DFT results

We ran r2SCAN meta-GGA on a-HfO2 covered by crystalline Mo3HfN4 (remark: a learned potential made the glass) and found that its Φm,vac (separated metal slab) is 3.290 eV and its unrelaxed work of adhesion is 2.406 J m-2.

When a-HfO2 covered by largely disordered Ba3Al, with 4.5 interfacial O atoms per nm² is calculated with r2SCAN meta-GGA (remark: a learned potential made the glass), the Φm,vac (separated metal slab) is 2.624 eV.

When a-Al2O3 covered by crystalline NbTiC2, with 4.5 interfacial O atoms per nm² is calculated with r2SCAN meta-GGA (remark: a learned potential made the glass), the Φm,vac (separated metal slab) is 4.888 eV.

We ran r2SCAN meta-GGA on crystalline ScZrC2 on amorphous HfO2 with 2 O/nm² between them (remark: a learned potential made the glass) and found that its Φm,vac (separated metal slab) is 4.230 eV and its unrelaxed work of adhesion is 3.435 J m-2.

We ran r2SCAN meta-GGA on a-HfO2 covered by BaCa (remark: a learned potential made the glass) and found that its Φm,vac (separated metal slab) is 2.484 eV.

When a-ZrO2 covered by CaMo is calculated with r2SCAN meta-GGA (remark: a learned potential made the glass), the Φm,vac (separated metal slab) is 2.977 eV and the unrelaxed work of adhesion is 3.061 J m-2.

When a-HfSiO4 covered by crystalline Re3Os is calculated with r2SCAN meta-GGA (remark: a learned potential made the glass), the Φm,vac (separated metal slab) is 5.041 eV and the unrelaxed work of adhesion is 1.199 J m-2.

When a-HfO2 covered by crystalline ZrN, with 2 interfacial O atoms per nm² is calculated with r2SCAN meta-GGA (remark: a learned potential made the glass), the Φm,vac (separated metal slab) is 4.636 eV and the unrelaxed work of adhesion is 3.649 J m-2.

When a-HfO2 covered by crystalline Tc is calculated with r2SCAN meta-GGA (remark: a learned potential made the glass), the Φm,vac (separated metal slab) is 4.674 eV and the unrelaxed work of adhesion is 2.354 J m-2.

When a-HfO2 covered by crystalline V3HfN4, with 4.5 interfacial O atoms per nm² is calculated with r2SCAN meta-GGA (remark: a learned potential made the glass), the Φm,vac (separated metal slab) is 5.692 eV.

We ran r2SCAN meta-GGA on a-HfO2 covered by Bi3Ba (remark: a learned potential made the glass) and found that its Φm,vac (separated metal slab) is 2.379 eV and its unrelaxed work of adhesion is 1.528 J m-2.

We ran r2SCAN meta-GGA on a-Al2O3 covered by crystalline MoPt (remark: a learned potential made the glass) and found that its Φm,vac (separated metal slab) is 4.823 eV and its unrelaxed work of adhesion is 2.296 J m-2.

When a-ZrO2 covered by crystalline Pt3Ta, with 7 interfacial O atoms per nm² is calculated with r2SCAN meta-GGA (remark: a learned potential made the glass), the Φm,vac (separated metal slab) is 5.954 eV and the unrelaxed work of adhesion is 3.410 J m-2.

We ran r2SCAN meta-GGA on a-HfO2 covered by crystalline WN, with 4.5 interfacial O atoms per nm² (remark: a learned potential made the glass) and found that its Φm,vac (separated metal slab) is 5.927 eV.

We ran r2SCAN meta-GGA on a-Al2O3 covered by crystalline W3NbC4 (remark: a learned potential made the glass) and found that its Φm,vac (separated metal slab) is 4.008 eV and its unrelaxed work of adhesion is 1.235 J m-2.

We ran r2SCAN meta-GGA on crystalline PtW on amorphous HfO2 with 2 O/nm² between them (remark: a learned potential made the glass) and found that its Φm,vac (separated metal slab) is 5.421 eV and its unrelaxed work of adhesion is 2.862 J m-2.

We ran r2SCAN meta-GGA on crystalline Rh on amorphous ZrO2 with 4.5 O/nm² between them (remark: a learned potential made the glass) and found that its Φm,vac (separated metal slab) is 5.945 eV and its unrelaxed work of adhesion is 1.650 J m-2.

When a-HfSiO4 covered by crystalline MoZrN2 is calculated with r2SCAN meta-GGA (remark: a learned potential made the glass), the Φm,vac (separated metal slab) is 4.319 eV and the unrelaxed work of adhesion is 1.324 J m-2.

We ran r2SCAN meta-GGA on Hf3Ta on amorphous HfO2 (remark: a learned potential made the glass) and found that its Φm,vac (separated metal slab) is 3.526 eV and its unrelaxed work of adhesion is 4.123 J m-2.

We ran r2SCAN meta-GGA on a-HfO2 covered by largely disordered IrZr, with 2 interfacial O atoms per nm² (remark: a learned potential made the glass) and found that its Φm,vac (separated metal slab) is 3.851 eV and its unrelaxed work of adhesion is 4.375 J m-2.

We ran r2SCAN meta-GGA on a-ZrO2 covered by crystalline IrZn, with 4.5 interfacial O atoms per nm² (remark: a learned potential made the glass) and found that its Φm,vac (separated metal slab) is 5.471 eV and its unrelaxed work of adhesion is 2.329 J m-2.

When crystalline Nb3TiN4 on amorphous HfO2 is calculated with r2SCAN meta-GGA (remark: a learned potential made the glass), the Φm,vac (separated metal slab) is 2.808 eV and the unrelaxed work of adhesion is 2.237 J m-2.

We ran r2SCAN meta-GGA on largely disordered Ni3Hf on amorphous HfO2 (remark: a learned potential made the glass) and found that its Φm,vac (separated metal slab) is 3.750 eV and its unrelaxed work of adhesion is 3.452 J m-2.

When a-HfO2 covered by crystalline HfWN2, with 4.5 interfacial O atoms per nm² is calculated with r2SCAN meta-GGA (remark: a learned potential made the glass), the Φm,vac (separated metal slab) is 5.753 eV.

We ran r2SCAN meta-GGA on Ru3Cr on amorphous Al2O3 (remark: a learned potential made the glass) and found that its Φm,vac (separated metal slab) is 4.397 eV and its unrelaxed work of adhesion is 1.808 J m-2.

We ran r2SCAN meta-GGA on a-ZrO2 covered by largely disordered Zr3Al, with 7 interfacial O atoms per nm² (remark: a learned potential made the glass) and found that its Φm,vac (separated metal slab) is 3.561 eV.

When a-HfO2 covered by largely disordered LuY is calculated with r2SCAN meta-GGA (remark: a learned potential made the glass), the Φm,vac (separated metal slab) is 3.025 eV and the unrelaxed work of adhesion is 4.563 J m-2.

When largely disordered HfIr on amorphous HfO2 with 2 O/nm² between them is calculated with r2SCAN meta-GGA (remark: a learned potential made the glass), the Φm,vac (separated metal slab) is 3.911 eV and the unrelaxed work of adhesion is 4.197 J m-2.

When a-ZrO2 covered by crystalline Ru3Pd, with 4.5 interfacial O atoms per nm² is calculated with r2SCAN meta-GGA (remark: a learned potential made the glass), the Φm,vac (separated metal slab) is 5.884 eV and the unrelaxed work of adhesion is 1.937 J m-2.

When NbNi on amorphous Al2O3 is calculated with r2SCAN meta-GGA (remark: a learned potential made the glass), the Φm,vac (separated metal slab) is 4.014 eV and the unrelaxed work of adhesion is 2.235 J m-2.

When a-Al2O3 covered by largely disordered HfPt, with 7 interfacial O atoms per nm² is calculated with r2SCAN meta-GGA (remark: a learned potential made the glass), the Φm,vac (separated metal slab) is 4.676 eV.

When a-Al2O3 covered by Mo3Ag is calculated with r2SCAN meta-GGA (remark: a learned potential made the glass), the Φm,vac (separated metal slab) is 3.959 eV and the unrelaxed work of adhesion is 1.067 J m-2.